single Ru adatom on Cu(111) with Pt in a quarter of its top layer / r2SCAN+rVV10 (remark: the added element's arrangement is assumed) / distance to the nearest Cu atom (at the easiest hop's saddle) 2.38 Å / height above the clean surface's outermost atom (at the easiest hop's saddle) 1.81 Å / Bader charge (at the easiest hop's saddle) 0.24 e / magnitude of its Hirshfeld spin moment (at the easiest hop's saddle) 2.67 μB